Simulation summary

bare TiN(100), tetrakis(dimethylamido)zirconium adsorbed on a full inhibitor layer of acetic acid (bound by AcOH → C2H3O2* + ½ H2; 5.6 per nm²), 1.78 nm² cell by r2SCAN+rVV10 (remark: not checked against measurements; its electronic state is in doubt) => adsorption energy for molecular (undissociated) adsorption, negative if favorable -0.55 eV
amorphous Al$_{2}$O$_{3}$ with 7.2 OH/nm², MoO2Cl2 adsorbed on a full inhibitor layer of (dimethylamino)trimethylsilane (bound by SiMe3(NMe2) + H* → SiC3H9* + C2H7N; 2.7 per nm²), less one molecule per cell,, supercell area of 1.11 nm² by optB88-vdW//r2SCAN+rVV10 (remark: not checked against measurements; one patch of a glass that a learned potential made; the slab has a lower form) => adsorption energy for molecular (undissociated) adsorption, negative if favorable -1.49 eV
amorphous InGaZnO$_{4}$ with 6.9 OH/nm², tetrakis(dimethylamido)hafnium adsorbed, supercell area of 1.16 nm² by HSE06-D3(BJ)//r2SCAN+rVV10 (remark: not checked against measurements; a lower, reacted state exists; one patch of a glass that a learned potential made; the slab has a lower form) => adsorption energy for molecular (undissociated) adsorption, negative if favorable -2.73 eV
amorphous Si3N4 with 4.3 NH2 and 4.3 NH per nm², trichloro(cyclopentadienyl)hafnium adsorbed on a full inhibitor layer of acetylacetone (enol) (bound by Hacac + NH2* → C5H7O2* + NH3; 3.4 per nm²), 1.16 nm² cell by r2SCAN+rVV10 (remark: not checked against measurements; one patch of a glass that a learned potential made; the slab has a lower form) => adsorption energy for molecular (undissociated) adsorption, negative if favorable -1.16 eV
clean molybdenum (110) surface, MoOCl4 adsorbed on a full inhibitor layer of 3-hexyne (bound by hexyne → C6H9* + ½ H2; 3.3 per nm²), supercell area of 1.54 nm² by optB88-vdW//r2SCAN+rVV10 (remark: not checked against measurements; the adsorbed precursor is ionized, so this holds only at about one per cell) => adsorption energy for molecular (undissociated) adsorption, negative if favorable -1.81 eV
bare Cu(111), tetraisopropoxohafnium adsorbed on a full inhibitor layer of acetylacetone (enol) (bound by Hacac → C5H7O2* + ½ H2; 2.7 per nm²), less one molecule per cell,, 1.48 nm² cell by r2SCAN+rVV10 (remark: not checked against measurements) => adsorption energy for molecular (undissociated) adsorption, negative if favorable -1.09 eV
clean tungsten (110) surface, (ethylcyclopentadienyl)(pyrrolyl)ruthenium adsorbed, supercell area of 1.13 nm² by r2SCAN+rVV10 (remark: crowded by its periodic images; the adsorbed molecule has a nearly broken bond) => adsorption energy for molecular (undissociated) adsorption, negative if favorable -5.54 eV
amorphous SiO$_{2}$ with 4.1 OH/nm², TiCl4 adsorbed on a full inhibitor layer of bis(dimethylamino)dimethylsilane (bound by SiMe2(NMe2)2 + H* → SiC4H12N* + C2H7N; 2.1 per nm²), supercell area of 1.45 nm² by r2SCAN+rVV10 (remark: not checked against measurements; one patch of a glass that a learned potential made; the slab has a lower form) => adsorption energy for molecular (undissociated) adsorption, negative if favorable -0.68 eV